DFT results

DD-RSH-CAM run on Sr2BiScO6 (P2_1/c, No. 14), point defect Sc_Bi finished: trap level Et − Ev (0/−2) = 2.24 eV, trap depth Ec − Et (0/−2) = 2.77 eV
r2SCAN with HSE06 band edges run on CaC2O4 (Pmna), interstitial H finished: trap level Et − Ev (+1/0) = 3.14 eV, trap depth Ec − Et (+1/0) = 1.79 eV, trap level Et − Ev (0/−1) = 3.30 eV, trap depth Ec − Et (0/−1) = 1.63 eV
DD-RSH-CAM run on RuSi4P4 (P1, No. 1), point defect Vac_P, on the 1a site, fractional coordinates 0.16, 0.02, 0.32 finished: trap level Et − Ev (−2/−3) = 1.78 eV, trap depth Ec − Et (−2/−3) = 0.31 eV
r2SCAN run on hexagonal La2O3 (P-3m1), Zr on La's site finished: trap level Et − Ev (+1/−1) = 4.03 eV